First-principles data

bare Mo(110) surface, ordered monolayer of the phosphonic acid C12H27O3P (R-PO(OH)2 → RPO3H* + ½ H2, R = dodecyl), surface density 4.09 molecules per nm², 2 in each cell | rev-vdW-DF2 | no. of gauche bonds in tails: 0 per cell | mean number of surface anchoring bonds: 3 per molecule | average adsorbate–substrate bond length d(O–Mo): 2.28 Å
bare rutile TiO2(110), ordered monolayer of the thiol C4H10S (R-SH → RS* + H*, R = butyl, H* on a surface anion), surface density 3.49 molecules per nm², 2 in each cell | rev-vdW-DF2 (remark: sensitive to the slab's thickness; protons moved, so the layer isn't quite the equation's product) | no. of gauche bonds in tails: 0 per cell | mean number of surface anchoring bonds: 1 per molecule | average adsorbate–substrate bond length d(S–Ti): 2.59 Å
clean α-Al2O3(0001) surface, ordered monolayer of the amine C12H27N (R-NH2 → RNH2*, R = dodecyl), surface density 5.11 molecules per nm², 1 in each cell | rev-vdW-DF2 | no. of gauche bonds in tails: 0 per cell | mean number of surface anchoring bonds: 1 per molecule | d(N_mol–Al_surf): 2.03 Å
bare Cu(111) surface, ordered monolayer of the phosphonic acid C11H23O3P (R-PO(OH)2 → RPO3H* + ½ H2, R = undec-10-enyl), surface density 4.55 molecules per nm², 1 in each cell | rev-vdW-DF2 | no. of gauche bonds in tails: 0 per cell | mean number of surface anchoring bonds: 2 per molecule | average adsorbate–substrate bond length d(O–Cu): 2.06 Å
(001) face of bare monoclinic HfO2, ordered monolayer of the phosphonic acid C11H25O3P (R-PO(OH)2 → RPO3H* + H*, R = undecyl, H* on a surface anion), surface density 2.53 molecules per nm², 2 in each cell | rev-vdW-DF2 (remark: protons moved, so the layer isn't quite the equation's product; includes a rearrangement of the surface) | no. of gauche bonds in tails: 0 per cell | mean number of surface anchoring bonds: 4 per molecule | average adsorbate–substrate bond length d(O–Hf): 2.24 Å